Relaxed structures from a DFT study of these cases:
- the reaction In* + PEt3(g) → In(PEt3)* at a top In atom (originally bonded to 3 O and 3 F) on fluorinated bixbyite In2O3(111), with 3.4 F per nm²
- the reaction In(PEt3)* + 3 F* → In vacancy + InF3(PEt3)(g) at a top In atom (originally bonded to 3 O and 3 F) on fluorinated bixbyite In2O3(111), with 3.4 F per nm²
- the reaction In* + 3 F* → In vacancy + InF3(g) at a top In atom (originally bonded to 3 O and 3 F) on fluorinated bixbyite In2O3(111), with 3.4 F per nm²
- the reaction In* + 3 F* + PEt3(g) → In vacancy + InF3(PEt3)(g) at a top In atom (originally bonded to 3 O and 3 F) on fluorinated bixbyite In2O3(111), with 3.4 F per nm²
- a top In atom (originally bonded to 3 O and 3 F) carrying 1 PEt3 on fluorinated bixbyite In2O3(111), with 3.4 F per nm²

They can include metastable forms and reference structures, such as a clean host or a free molecule. Learned potentials proposed many of the starting structures, and made any amorphous part.

A slab (C6F12H15In48O66P), relaxed in r2SCAN+rVV10 with the first 43 atoms held:
148
Lattice="14.3236 0 0 -7.1618 12.4046 0 0 0 27.5" pbc="T T F"
F 4.151 0.143 6.001
F 12.12 3.526 6
F 5.206 8.733 6
F -0.077 6.39 6.285
F 1.662 9.144 6.285
F -1.592 9.274 6.285
O 3.451 6.006 6.653
O -3.689 6.41 6.653
O 0.23 12.391 6.653
O 8.844 3.03 6.839
O 5.36 3.228 6.839
O 7.274 6.145 6.839
O 10.521 0.148 6.889
O 2.026 3.216 6.889
O 8.93 9.039 6.889
In -1.907 5.341 7.19
In 3.485 8.084 7.189
In -1.586 11.382 7.19
In 3.672 1.929 7.34
In 7.034 1.99 7.258
In 10.812 2.217 7.339
In 9.079 5.097 7.258
In 5.366 5.315 7.258
In 6.993 8.256 7.339
In -0.003 8.269 7.433
In 1.715 5.209 7.535
In -3.512 8.311 7.535
In 1.789 11.287 7.535
In 0.351 2.24 7.654
In -5.401 10.977 7.653
In 5.042 11.591 7.654
O 1.878 0.639 7.798
O 12.827 1.309 7.797
O 6.772 10.455 7.797
O -0.246 4.362 8.107
O 3.502 10.012 8.106
O -3.265 10.432 8.107
O 5.278 0.785 8.201
O 11.001 4.179 8.202
O 5.2 7.438 8.201
O -1.668 7.31 8.318
O 1.661 7.307 8.317
O -0.001 10.191 8.318
O 7.309 2.247 9.327
O 5.452 4.95 9.327
O 8.722 5.209 9.327
O 10.571 1.834 9.552
O 3.464 2.333 9.551
O 7.448 8.236 9.55
O 1.94 4.875 9.696
O -3.913 8.282 9.698
O 1.96 11.652 9.693
O 0.29 2.014 9.846
O -5.564 11.143 9.845
O 5.267 11.649 9.845
In 2.034 0.867 10.207
In 5.405 1.289 10.209
In 12.554 1.326 10.212
In 10.505 4.038 10.212
In 5.573 7.075 10.208
In 6.893 10.209 10.206
In -0.006 4.143 10.297
In -3.573 10.333 10.297
In 3.566 10.326 10.29
In 7.163 4.136 10.362
In 8.754 1.206 10.453
In 3.825 4.221 10.452
In 1.78 6.917 10.46
In 8.9 6.98 10.456
In -2.064 7.399 10.463
In 0.273 10.492 10.462
O -0.299 6.259 10.766
O 1.875 9.015 10.759
O -1.594 9.528 10.767
O 5.204 9.052 10.945
O -3.284 12.386 10.949
O -1.926 3.363 10.959
O 6.861 0.046 11.125
O 10.852 5.922 11.124
O 3.765 6.441 11.118
O 5.603 3.047 11.372
O 8.886 3.332 11.377
O 6.996 6.032 11.379
O 1.614 0.943 12.406
O 12.71 0.92 12.417
O 0.285 3.983 12.445
O -3.855 10.163 12.446
O 7.17 10.533 12.401
O 3.545 10.659 12.421
O 9.101 0.857 12.459
O 3.347 4.103 12.455
O 9.031 7.457 12.462
O 1.492 6.977 12.816
O -1.87 7.619 12.818
O 0.367 10.214 12.818
In -0.349 6.037 12.949
In 2.1 9.086 12.942
In -1.761 9.685 12.95
In -1.681 3.063 13.12
In 5.347 9.394 13.098
In -3.658 12.332 13.108
In 7.314 0.013 13.315
In 3.51 6.066 13.312
In 10.656 6.33 13.316
In 10.811 0.16 13.401
In 1.902 2.962 13.413
In 5.253 3.182 13.448
In 8.769 9.281 13.415
In 8.962 2.954 13.455
In 7.29 6.282 13.458
In -7.144 12.398 13.456
O -2.005 5.054 13.763
O 3.78 8.139 13.756
O -1.782 11.612 13.767
O 7.054 2.119 13.885
O 8.968 5.048 13.888
O 5.471 5.248 13.884
O 3.687 1.861 13.971
O 10.886 2.248 14.007
O 6.93 8.3 14.017
F 0.038 2.293 14.42
F 5.128 11.21 14.367
F -5.209 11.255 14.39
F 2.209 4.768 14.648
F -4.133 8.118 14.648
F 1.936 11.932 14.646
H 2.762 1.121 15.817
H 12.292 1.496 15.952
H 6.443 9.998 16.031
P 6.967 12.335 16.08
H 4.607 12.271 16.338
H -5.353 9.954 16.419
C 12.506 0.633 16.588
C 2.489 0.714 16.791
C 6.922 10.632 16.78
H -4.358 12.078 16.817
H 0.711 1.93 16.96
C 1.003 0.884 17.086
C 8.241 10.011 17.227
H 3.069 1.262 17.536
H 8.058 8.994 17.575
H 6.231 10.685 17.629
H -5.63 10.568 18.048
H 0.784 0.617 18.125
C 12.377 1.018 18.06
H 11.345 1.306 18.266
H 13.013 1.864 18.318
H 12.624 0.189 18.726

A slab (C6F12H15In48O66P), relaxed in r2SCAN+rVV10 with the first 43 atoms held:
148
Lattice="14.3236 0 0 -7.1618 12.4046 0 0 0 27.5" pbc="T T F"
F 4.151 0.143 6.001
F 12.12 3.526 6
F 5.206 8.733 6
F -0.077 6.39 6.285
F 1.662 9.144 6.285
F -1.592 9.274 6.285
O 3.451 6.006 6.653
O -3.689 6.41 6.653
O 0.23 12.391 6.653
O 8.844 3.03 6.839
O 5.36 3.228 6.839
O 7.274 6.145 6.839
O 10.521 0.148 6.889
O 2.026 3.216 6.889
O 8.93 9.039 6.889
In -1.907 5.341 7.19
In 3.485 8.084 7.189
In -1.586 11.382 7.19
In 3.672 1.929 7.34
In 7.034 1.99 7.258
In 10.812 2.217 7.339
In 9.079 5.097 7.258
In 5.366 5.315 7.258
In 6.993 8.256 7.339
In -0.003 8.269 7.433
In 1.715 5.209 7.535
In -3.512 8.311 7.535
In 1.789 11.287 7.535
In 0.351 2.24 7.654
In -5.401 10.977 7.653
In 5.042 11.591 7.654
O 1.878 0.639 7.798
O 12.827 1.309 7.797
O 6.772 10.455 7.797
O -0.246 4.362 8.107
O 3.502 10.012 8.106
O -3.265 10.432 8.107
O 5.278 0.785 8.201
O 11.001 4.179 8.202
O 5.2 7.438 8.201
O -1.668 7.31 8.318
O 1.661 7.307 8.317
O -0.001 10.191 8.318
O 7.307 2.246 9.326
O 5.449 4.95 9.327
O 8.72 5.207 9.327
O 10.569 1.834 9.551
O 3.462 2.331 9.551
O 7.447 8.237 9.551
O 1.941 4.876 9.696
O -3.914 8.28 9.695
O 1.964 11.649 9.696
O 0.29 2.015 9.847
O -5.564 11.144 9.845
O 5.268 11.649 9.846
In 2.032 0.866 10.209
In 5.404 1.288 10.21
In 12.552 1.329 10.209
In 10.502 4.038 10.21
In 5.571 7.077 10.209
In 6.895 10.209 10.209
In -0.006 4.145 10.296
In -3.571 10.333 10.294
In 3.57 10.328 10.294
In 7.159 4.135 10.362
In 8.752 1.204 10.452
In 3.824 4.219 10.453
In 1.782 6.918 10.462
In 8.899 6.979 10.454
In -2.065 7.398 10.462
In 0.275 10.489 10.462
O -0.298 6.261 10.764
O 1.884 9.016 10.762
O -1.592 9.526 10.762
O -1.927 3.367 10.954
O 5.207 9.054 10.951
O -3.287 12.387 10.952
O 6.86 0.043 11.121
O 10.85 5.921 11.123
O 3.766 6.438 11.122
O 5.6 3.044 11.374
O 8.882 3.33 11.375
O 6.993 6.03 11.377
O 1.608 0.938 12.412
O 12.699 0.926 12.406
O 0.284 3.987 12.443
O -3.852 10.155 12.434
O 7.174 10.541 12.409
O 3.56 10.657 12.439
O 9.098 0.852 12.456
O 3.344 4.093 12.458
O 9.029 7.453 12.459
O 1.494 6.976 12.816
O -1.87 7.618 12.814
O 0.368 10.209 12.813
In -0.349 6.038 12.948
In 2.103 9.084 12.946
In -1.762 9.682 12.945
In -1.694 3.068 13.117
In 5.351 9.404 13.107
In -3.661 12.328 13.111
In 7.311 0.009 13.312
In 3.51 6.063 13.313
In 10.653 6.328 13.315
In 10.808 0.162 13.405
In 1.891 2.957 13.411
In 8.773 9.278 13.41
In 14.316 0.007 13.456
In 8.949 2.955 13.452
In 5.24 3.172 13.451
In 7.284 6.28 13.455
O -2.007 5.057 13.764
O 3.784 8.141 13.76
O -1.782 11.607 13.763
O 7.045 2.114 13.884
O 8.962 5.047 13.885
O 5.466 5.241 13.883
O 3.674 1.851 13.991
O 10.874 2.254 13.997
O 6.93 8.298 14.009
F 0 2.291 14.403
F -5.156 11.217 14.404
F 5.181 11.275 14.372
F 2.206 4.772 14.644
F -4.133 8.107 14.643
F 1.921 11.924 14.639
H 11.243 0.906 15.917
H 2.383 2.253 15.912
H 6.384 10.078 16.058
P -7.094 12.333 16.099
H 8.094 10.149 16.422
H -4.742 12.317 16.53
C 7.124 10.59 16.672
C 11.648 0.451 16.822
H -1.078 1.906 16.765
H 4.342 11.777 16.771
C 1.598 0.508 16.932
C 1.925 1.996 16.867
C 13.106 0.854 17.02
H 1.057 2.634 17.028
H 11.046 0.835 17.647
H 2.666 2.241 17.63
H 1.463 0.204 17.975
H 13.395 0.744 18.071
C 6.815 10.39 18.153
H 6.828 9.324 18.383
H 5.827 10.769 18.415
H 7.548 10.872 18.802

A slab (C6F12H15In48O66P), relaxed in r2SCAN+rVV10 with the first 43 atoms held:
148
Lattice="14.3236 0 0 -7.1618 12.4046 0 0 0 27.5" pbc="T T F"
F 4.151 0.143 6.001
F 12.12 3.526 6
F 5.206 8.733 6
F -0.077 6.39 6.285
F 1.662 9.144 6.285
F -1.592 9.274 6.285
O 3.451 6.006 6.653
O -3.689 6.41 6.653
O 0.23 12.391 6.653
O 8.844 3.03 6.839
O 5.36 3.228 6.839
O 7.274 6.145 6.839
O 10.521 0.148 6.889
O 2.026 3.216 6.889
O 8.93 9.039 6.889
In -1.907 5.341 7.19
In 3.485 8.084 7.189
In -1.586 11.382 7.19
In 3.672 1.929 7.34
In 7.034 1.99 7.258
In 10.812 2.217 7.339
In 9.079 5.097 7.258
In 5.366 5.315 7.258
In 6.993 8.256 7.339
In -0.003 8.269 7.433
In 1.715 5.209 7.535
In -3.512 8.311 7.535
In 1.789 11.287 7.535
In 0.351 2.24 7.654
In -5.401 10.977 7.653
In 5.042 11.591 7.654
O 1.878 0.639 7.798
O 12.827 1.309 7.797
O 6.772 10.455 7.797
O -0.246 4.362 8.107
O 3.502 10.012 8.106
O -3.265 10.432 8.107
O 5.278 0.785 8.201
O 11.001 4.179 8.202
O 5.2 7.438 8.201
O -1.668 7.31 8.318
O 1.661 7.307 8.317
O -0.001 10.191 8.318
O 7.309 2.247 9.326
O 5.45 4.95 9.327
O 8.721 5.208 9.327
O 10.571 1.834 9.552
O 3.462 2.332 9.551
O 7.447 8.237 9.551
O 1.94 4.876 9.697
O -3.913 8.28 9.696
O 1.962 11.65 9.695
O 0.29 2.015 9.846
O -5.564 11.143 9.844
O 5.267 11.65 9.846
In 2.032 0.866 10.208
In 5.404 1.289 10.209
In 12.555 1.328 10.213
In 10.505 4.037 10.211
In 5.572 7.076 10.209
In 6.893 10.209 10.207
In -0.006 4.144 10.298
In -3.572 10.332 10.293
In 3.568 10.327 10.292
In 7.161 4.136 10.361
In 8.754 1.205 10.451
In 3.824 4.22 10.452
In 1.781 6.918 10.462
In 8.899 6.979 10.454
In -2.064 7.397 10.462
In 0.273 10.49 10.462
O -0.298 6.259 10.767
O 1.882 9.016 10.763
O -1.594 9.526 10.763
O 5.204 9.053 10.948
O -3.285 12.386 10.948
O -1.926 3.365 10.959
O 6.86 0.044 11.122
O 10.851 5.921 11.124
O 3.765 6.441 11.12
O 5.602 3.047 11.372
O 8.884 3.332 11.375
O 6.994 6.031 11.378
O 1.61 0.937 12.411
O 12.712 0.925 12.416
O 0.285 3.982 12.448
O -3.855 10.158 12.439
O 7.169 10.536 12.402
O 3.558 10.658 12.435
O 9.101 0.855 12.456
O 3.346 4.102 12.456
O 9.029 7.452 12.461
O 1.493 6.977 12.817
O -1.87 7.617 12.816
O 0.364 10.209 12.811
In -0.348 6.037 12.95
In 2.101 9.087 12.946
In -1.764 9.682 12.947
In -1.682 3.063 13.124
In 5.35 9.401 13.103
In -3.663 12.328 13.103
In 7.311 0.011 13.311
In 3.511 6.066 13.313
In 10.656 6.327 13.315
In 10.813 0.161 13.399
In 1.901 2.959 13.414
In 5.249 3.181 13.447
In 8.767 9.278 13.406
In 8.956 2.955 13.451
In 7.287 6.281 13.457
In -7.156 12.4 13.467
O -2.004 5.054 13.765
O 3.782 8.143 13.76
O -1.786 11.61 13.762
O 7.05 2.117 13.883
O 8.966 5.047 13.888
O 5.469 5.247 13.885
O 3.683 1.859 13.972
O 10.88 2.252 13.997
O 6.929 8.3 14.015
F 0.035 2.287 14.424
F -5.206 11.231 14.382
F 5.181 11.263 14.367
F 2.211 4.769 14.648
F -4.131 8.113 14.643
F 1.911 11.916 14.629
H 3.128 0.849 15.814
H 11.046 0.743 15.885
H 6.413 10.029 16.032
P 7.145 12.32 16.12
H -5.379 9.767 16.334
H 13.023 1.871 16.622
C 2.815 0.385 16.75
H -4.141 11.723 16.695
C 11.503 0.337 16.786
C 6.968 10.604 16.776
H 4.257 11.656 16.767
C 12.935 0.83 16.943
H 1.173 1.767 16.987
C 1.358 0.691 17.069
C 8.242 9.86 17.162
H 3.444 0.811 17.535
H 7.982 8.85 17.48
H 10.896 0.707 17.615
H 6.314 10.693 17.65
H 13.22 0.802 18.001
H -5.561 10.348 17.987
H 1.133 0.422 18.108

A molecule (C6F3H15InP), relaxed in r2SCAN+rVV10:
26
C6F3H15InP
In -2.319 0.583 0.644
F -3.104 -1.162 0.168
F -2.903 2.073 -0.502
F -2.344 0.988 2.572
P 0.179 0.235 0.115
C 0.615 -1.535 0.183
C -0.115 -2.383 -0.856
C 1.274 1.078 1.304
C 1.047 0.625 2.745
C 0.626 0.858 -1.545
C -0.522 0.794 -2.553
H 1.703 -1.611 0.076
H 0.364 -1.873 1.192
H 0.131 -3.435 -0.709
H 0.183 -2.114 -1.87
H -1.197 -2.269 -0.764
H 1.071 2.147 1.2
H 2.309 0.914 0.985
H 0.004 0.763 3.039
H 1.673 1.21 3.419
H 1.31 -0.424 2.88
H 1.503 0.299 -1.885
H 0.944 1.895 -1.402
H -0.89 -0.224 -2.684
H -0.184 1.154 -3.525
H -1.357 1.415 -2.227

A molecule (C6F3H15InP), relaxed in r2SCAN+rVV10:
26
C6F3H15InP
In -2.331 -1.582 1.11
F -1.197 -3.136 1.556
F -3.463 -1.864 -0.477
F -3.216 -0.716 2.632
P -0.456 -0.012 0.309
C -0.599 1.692 0.946
C 0.56 2.638 0.646
C 1.133 -0.737 0.861
C 2.368 -0.396 0.033
C -0.429 0.067 -1.51
C -0.508 -1.328 -2.133
H -0.764 1.598 2.023
H -1.538 2.075 0.535
H 0.324 3.639 1.009
H 1.475 2.316 1.142
H 0.759 2.713 -0.423
H 1.251 -0.425 1.903
H 0.967 -1.817 0.896
H 2.551 0.676 -0.024
H 3.248 -0.861 0.479
H 2.281 -0.775 -0.986
H 0.467 0.604 -1.831
H -1.294 0.666 -1.807
H -1.455 -1.809 -1.881
H 0.305 -1.97 -1.79
H -0.442 -1.258 -3.218
